Computed values

Q: What does HSE06 on r²SCAN+rVV10 geometries give for a free-standing (001) film of 6 cation layers cut from tetragonal (P42/nmc) HfO2 (indexed on a 3.6 × 3.6 × 5.2 Å cell, 2×1 cell, bare) (remark: this method missed its lab check; it may have no barrier to the lower form; only metastable; the k-mesh can miss a band edge)?
A: The ionization energy (IE) from the bulk VBM to the mean vacuum level of the two faces is 9.03 eV.

Q: What does r²SCAN+rVV10 give for a free-standing (011) slab of polar orthorhombic (Pca21) Hf₀.₅Zr₀.₅O₂ with 8 cation layers (polarization along the c axis, alternating Hf/Zr layers, coverage of 1 HCl per 37 Å² on each surface) (remark: the same calculation in HSE06 missed its lab check; it may have no barrier to the lower form; sensitive to the arrangement of H; only metastable; the k-mesh can miss a band edge)?
A: The bulk-referenced IP on the positive side of the polarization is 6.67 eV and the ionization energy from the bulk VBM at the negative polar surface is 9.27 eV.

Q: What does r²SCAN+rVV10 give for I41/amd TiO₂ (anatase) as a freestanding (001) slab 6 cation layers thick (2×2 in-plane cell, 2 excess O bonded as peroxide on each of the two surfaces per 57 Å²) (remark: the same calculation in HSE06 missed its lab check; the k-mesh can miss a band edge)?
A: The ionization energy (IE) from the bulk VBM to the mean vacuum level of the two faces is 7.85 eV.

Task: estimate the one-shot HSE06 on r²SCAN+rVV10 orbitals and geometries result for an unsupported 3-cation-layer ZrO₂ (101) slab cleaved from the monoclinic P21/c phase (bare surfaces) (remark: not checked against measurements; it may have no barrier to the lower form; only metastable; the k-mesh can miss a band edge).
Answer: average ionization potential of the two surfaces 7.69 eV, E_ea averaged over the two sides 2.58 eV and calculated energy band gap (counting any surface states) 5.10 eV

Q: What does one-shot HSE06 on r²SCAN+rVV10 orbitals and geometries give for a (0001) slab in vacuum with 6 cation layers cleaved from bulk wurtzite GaN (space group P6_3mc) (2×2 slab, positive and negative faces covered with NH₂⁻ and H⁺, respectively, at 3 per 35 Å² each) (remark: not checked against measurements; sensitive to the arrangement of H; the k-mesh can miss a band edge)?
A: The ionization energy at the positive polar face is 6.22 eV, the IP on the negative side of the polarization is 4.79 eV, the E_ea (positively polarised face) is 3.04 eV, the χ (P⁻ surface) is 1.62 eV and the calculated energy band gap (counting any surface states) is 3.18 eV.